AgIn$_2$Te$_3$I (Cm, monoclinic), substitutional chlorine on the tellurium site (Cl$_{Te}$) (next to 3 In), 16.7% Cl substitution; r2SCAN meta-GGA; lattice parameter along the a axis: 14.56 angstrom; b-axis length: 4.550 angstrom; unit-cell edge length c: 7.974 angstrom; average distance from the dopant site to its 3 nearest neighbors: 2.784 angstrom; volume change per atom: -0.700 %
BaCa3Pd, (10-10) film, about 14 Å thick (on the ordered crystal's own axes), with La for the outermost Ba; DFT (PBEsol); electron work function: 2.93 eV